Simulation summary

At the DD-PBE0 level, Re substituting for Al (4-fold site) in Ca2Al2O5 (space group Ima2) (1 in 8) shows a computed widest band gap in the vicinity of the Fermi level of 3.425 eV, a computed energy gap between occupied and unoccupied states of 3.425 eV, a net spin magnetic moment per cell of 2 μB and a largest local magnetic moment (spin contribution) of 0.961 μB.

At the DD-r2SCANH level, the Pd_Ta defect in Ta2O5 (space group Cmmm, no. 65) (8.33% Pd doping) (remark: doubtful) shows a computed widest band gap in the vicinity of the Fermi level of 1.459 eV. As measured, undoped Ta2O5 (phase not stated) has a band gap of 3.9 eV.

At the DD-RSH-CAM level, the S_O defect (site 4 of 4) in Ti3GeO8 (space group P2, no. 3) (on 1 of 32 sublattice sites) shows a computed widest band gap in the vicinity of the Fermi level of 3.605 eV and a computed energy gap between occupied and unoccupied states of 3.605 eV.

According to DD-PBE0, the V_Se[0] defect in Fr2CdSe2 (space group Ibam, no. 72) (30 atoms/cell) has a computed widest band gap in the vicinity of the Fermi level of 2.183 eV and a computed energy gap between occupied and unoccupied states of 2.183 eV.